Calculations on rhombohedral BrO$_{3}$Tl (#160) with PBEsol yield an electron effective mass m* of 0.66 mₑ. With HSE06+D3(BJ), we obtain for monoclinic silicon(IV) sulfide (#14) an electron effective mass m* of 0.55 mₑ. With OFR2, we obtain for tetragonal C$_{5}$Si$_{2}$Sn (#82) an electron effective mass m* of 0.59 mₑ. Calculations on orthorhombic ordered Hg$_{0.4}$Zn$_{0.6}$S$_{0.4}$Te$_{0.6}$ (#44) with r2SCAN (remark: doubtful: the gap is so narrow that the bands may be inverted) yield an electron effective mass m* of 0.06 mₑ. With r2SCAN, we obtain for rhombohedral BCaGaO$_{6}$Sn (#146) an electron effective mass m* of 0.46 mₑ. With r2SCAN+D3(BJ), we obtain for Zr4N4AtI3 (Fmm2) an electron effective mass m* of 0.44 mₑ. Calculations on rhombohedral Ca$_{3}$N$_{3}$Si (#148) with PBEsol yield an electron effective mass m* of 1.65 mₑ. With r2SCAN, we obtain for orthorhombic BiO$_{4}$Se$_{2}$Y$_{3}$ (#38) an electron effective mass m* of 0.93 mₑ. With r2SCAN, we obtain for trigonal ordered Mg$_{0.25}$Cd$_{0.75}$Se$_{0.25}$Te$_{0.75}$ (#156) an electron effective mass m* of 0.14 mₑ. Calculations on Sr3TaNbO8 (R3m) with PBEsol yield an electron effective mass m* of 0.43 mₑ. Calculations on CsCaI3 (R-3c) with PBEsol+D3 yield an electron effective mass m* of 0.64 mₑ. Calculations on trigonal CI$_{2}$Y$_{2}$ (#164) with optB86b-vdW yield an electron effective mass m* of 0.42 mₑ. Calculations on orthorhombic AuMgRbTe$_{2}$ (#67) with r2SCAN (remark: doubtful) yield an electron effective mass m* of 0.36 mₑ. With r2SCAN, we obtain for triclinic ordered LiGaSTe$_{0.75}$Se$_{0.25}$ (#1) an electron effective mass m* of 0.37 mₑ. With r2SCAN, we obtain for Cs2Mg2Zn6As3P3 (C2) an electron effective mass m* of 0.24 mₑ. With r2SCAN, we obtain for tetragonal AlMg$_{2}$NaSe$_{4}$ (#121) an electron effective mass m* of 0.23 mₑ. Calculations on tetragonal Li$_{2}$LuS$_{4}$Y (#119) with PBEsol yield an electron effective mass m* of 0.35 mₑ. Calculations on Mg8SiGe3O16 (Pm) with r2SCAN yield an electron effective mass m* of 0.42 mₑ. With r2SCAN, we obtain for monoclinic Al$_{2}$As$_{2}$GaIn$_{3}$P$_{4}$ (#8) an electron effective mass m* of 0.12 mₑ. With HSE12s, we obtain for rhombohedral Hf$_{2}$NiPtSi$_{2}$ (#160) an electron effective mass m* of 0.92 mₑ. With PBEsol, we obtain for Al2S3 (Cm) (remark: doubtful: it relaxed to a cell whose proportions differ from the given one's by over 8%) an electron effective mass m* of 0.40 mₑ. With r2SCAN, we obtain for triclinic ordered Cs$_{0.75}$Rb$_{0.25}$Se$_{3}$ (#1) an electron effective mass m* of 1.04 mₑ. With r2SCAN+D3(BJ), we obtain for a two-dimensional (2D) nanosheet of monoclinic rhodium bromide (#12) (1 layer) (remark: doubtful) an electron effective mass m* of 2.04 mₑ. Calculations on NbCoPb (F-43m) with HISS yield an electron effective mass m* of 0.68 mₑ.